Compound & Space group & Theory & Remark & Result & experiment \\
\hline
monoclinic Al2GaSb3 & Cc & r2SCAN+rVV10 & - & phononic thermal conductivity κph parallel to the crystallographic a axis at 300 K from the BTE at the r2SCAN level 42.12 W/m·K; lattice thermal conductivity along the b axis at 300 K (BTE, r2SCAN) 40.14 W/m·K; lattice contribution to the c-axis thermal conductivity at 300 K from Boltzmann transport theory at the r2SCAN level 39.51 W/m·K; mean free path above which phonons carry half of the heat at 300 K (Boltzmann transport, r²SCAN) 1194.0 nm; κL (avg., isotopically pure, 300 K, r2SCAN-BTE) 41.57 W/m·K; r2SCAN BTE 4ph share of heat-carrying phonon scattering at T = 300 K 18.3 % & - \\
tetragonal CdCs2GeTe4 & I-42m & r2SCAN+rVV10 & - & phononic thermal conductivity κph parallel to the crystallographic a axis at 300 K from the BTE at the r2SCAN level 0.66 W/m·K; lattice thermal conductivity along the b axis at 300 K (BTE, r2SCAN) 0.66 W/m·K; lattice contribution to the c-axis thermal conductivity at 300 K from Boltzmann transport theory at the r2SCAN level 1.34 W/m·K; mean free path above which phonons carry half of the heat at 300 K (Boltzmann transport, r²SCAN) 12.5 nm; κL (avg., isotopically pure, 300 K, r2SCAN-BTE) 0.90 W/m·K; r2SCAN BTE 4ph share of heat-carrying phonon scattering at T = 300 K 10.2 % & - \\
Mg2HgTe3 & Cc & r2SCAN+rVV10 & - & phononic thermal conductivity κph parallel to the crystallographic a axis at 300 K from the BTE at the r2SCAN level 1.24 W/m·K; lattice thermal conductivity along the b axis at 300 K (BTE, r2SCAN) 1.01 W/m·K; lattice contribution to the c-axis thermal conductivity at 300 K from Boltzmann transport theory at the r2SCAN level 1.22 W/m·K; mean free path above which phonons carry half of the heat at 300 K (Boltzmann transport, r²SCAN) 76.3 nm; κL (avg., isotopically pure, 300 K, r2SCAN-BTE) 1.18 W/m·K; r2SCAN BTE 4ph share of heat-carrying phonon scattering at T = 300 K 25.5 % & - \\
orthorhombic Sc2Se2Te & Immm & r2SCAN+rVV10 & - & phononic thermal conductivity κph parallel to the crystallographic a axis at 300 K from the BTE at the r2SCAN level 7.49 W/m·K; lattice thermal conductivity along the b axis at 300 K (BTE, r2SCAN) 7.47 W/m·K; lattice contribution to the c-axis thermal conductivity at 300 K from Boltzmann transport theory at the r2SCAN level 4.53 W/m·K; mean free path above which phonons carry half of the heat at 300 K (Boltzmann transport, r²SCAN) 29.2 nm; κL (avg., isotopically pure, 300 K, r2SCAN-BTE) 6.60 W/m·K; r2SCAN BTE 4ph share of heat-carrying phonon scattering at T = 300 K 15.0 % & - \\
tetragonal HgMg2Se4Zn & I-42m & r2SCAN+rVV10 & - & phononic thermal conductivity κph parallel to the crystallographic a axis at 300 K from the BTE at the r2SCAN level 2.49 W/m·K; lattice thermal conductivity along the b axis at 300 K (BTE, r2SCAN) 2.49 W/m·K; lattice contribution to the c-axis thermal conductivity at 300 K from Boltzmann transport theory at the r2SCAN level 2.08 W/m·K; mean free path above which phonons carry half of the heat at 300 K (Boltzmann transport, r²SCAN) 33.5 nm; κL (avg., isotopically pure, 300 K, r2SCAN-BTE) 2.41 W/m·K; r2SCAN BTE 4ph share of heat-carrying phonon scattering at T = 300 K 25.3 % & - \\
monoclinic Ga3HO5Sc & C2/m & r2SCAN & - & phononic thermal conductivity κph parallel to the crystallographic a axis at 300 K from the BTE at the r2SCAN level 3.32 W/m·K; lattice thermal conductivity along the b axis at 300 K (BTE, r2SCAN) 10.93 W/m·K; lattice contribution to the c-axis thermal conductivity at 300 K from Boltzmann transport theory at the r2SCAN level 2.60 W/m·K; mean free path above which phonons carry half of the heat at 300 K (Boltzmann transport, r²SCAN) 13.2 nm; κL (avg., isotopically pure, 300 K, r2SCAN-BTE) 5.71 W/m·K; r2SCAN BTE 4ph share of heat-carrying phonon scattering at T = 300 K 14.6 % & - \\
LiZnGaGeP2S2 & P-421m & r2SCAN & - & phononic thermal conductivity κph parallel to the crystallographic a axis at 300 K from the BTE at the r2SCAN level 18.23 W/m·K; lattice thermal conductivity along the b axis at 300 K (BTE, r2SCAN) 18.23 W/m·K; lattice contribution to the c-axis thermal conductivity at 300 K from Boltzmann transport theory at the r2SCAN level 16.59 W/m·K; mean free path above which phonons carry half of the heat at 300 K (Boltzmann transport, r²SCAN) 307.9 nm; κL (avg., isotopically pure, 300 K, r2SCAN-BTE) 18.41 W/m·K; r2SCAN BTE 4ph share of heat-carrying phonon scattering at T = 300 K 7.7 % & - \\
InGa3S4 & Cmce & r2SCAN+rVV10 & - & phononic thermal conductivity κph parallel to the crystallographic a axis at 300 K from the BTE at the r2SCAN level 17.03 W/m·K; lattice thermal conductivity along the b axis at 300 K (BTE, r2SCAN) 16.37 W/m·K; lattice contribution to the c-axis thermal conductivity at 300 K from Boltzmann transport theory at the r2SCAN level 1.98 W/m·K; mean free path above which phonons carry half of the heat at 300 K (Boltzmann transport, r²SCAN) 135.2 nm; κL (avg., isotopically pure, 300 K, r2SCAN-BTE) 12.04 W/m·K; r2SCAN BTE 4ph share of heat-carrying phonon scattering at T = 300 K 8.0 % & - \\
monoclinic S6Se2V5 & C2/m & r2SCAN & without scattering by spins & phononic thermal conductivity κph parallel to the crystallographic a axis at 300 K from the BTE at the r2SCAN level 5.65 W/m·K; lattice thermal conductivity along the b axis at 300 K (BTE, r2SCAN) 9.29 W/m·K; lattice contribution to the c-axis thermal conductivity at 300 K from Boltzmann transport theory at the r2SCAN level 8.39 W/m·K; κL (avg., isotopically pure, 300 K, r2SCAN-BTE) 8.51 W/m·K; phonon thermal conductivity κph in the direction where it is highest, from the Boltzmann equation with r2SCAN at 300 K 10.31 W/m·K & - \\
monoclinic Cu2In2STe3 & C2 & r2SCAN+rVV10 & - & phononic thermal conductivity κph parallel to the crystallographic a axis at 300 K from the BTE at the r2SCAN level 5.81 W/m·K; lattice thermal conductivity along the b axis at 300 K (BTE, r2SCAN) 5.40 W/m·K; lattice contribution to the c-axis thermal conductivity at 300 K from Boltzmann transport theory at the r2SCAN level 5.65 W/m·K; mean free path above which phonons carry half of the heat at 300 K (Boltzmann transport, r²SCAN) 121.5 nm; κL (avg., isotopically pure, 300 K, r2SCAN-BTE) 5.67 W/m·K; r2SCAN BTE 4ph share of heat-carrying phonon scattering at T = 300 K 15.5 % & - \\
tetragonal ordered Hf0.75Zr0.25O2 & I-42m & r2SCAN & - & phononic thermal conductivity κph parallel to the crystallographic a axis at 300 K from the BTE at the r2SCAN level 3.27 W/m·K; lattice thermal conductivity along the b axis at 300 K (BTE, r2SCAN) 3.27 W/m·K; lattice contribution to the c-axis thermal conductivity at 300 K from Boltzmann transport theory at the r2SCAN level 2.87 W/m·K; mean free path above which phonons carry half of the heat at 300 K (Boltzmann transport, r²SCAN) 1.3 nm; κL (avg., isotopically pure, 300 K, r2SCAN-BTE) 3.14 W/m·K; r2SCAN BTE 4ph share of heat-carrying phonon scattering at T = 300 K 16.0 % & - \\
orthorhombic yttrium orthoaluminate & Pnma & r2SCAN & - & phononic thermal conductivity κph parallel to the crystallographic a axis at 300 K from the BTE at the r2SCAN level 9.74 W/m·K; lattice thermal conductivity along the b axis at 300 K (BTE, r2SCAN) 12.29 W/m·K; lattice contribution to the c-axis thermal conductivity at 300 K from Boltzmann transport theory at the r2SCAN level 11.84 W/m·K; mean free path above which phonons carry half of the heat at 300 K (Boltzmann transport, r²SCAN) 79.8 nm; κL (avg., isotopically pure, 300 K, r2SCAN-BTE) 11.32 W/m·K; r2SCAN BTE 4ph share of heat-carrying phonon scattering at T = 300 K 3.3 % & thermal conductivity = 11 W/(m K) (orthorhombic) \\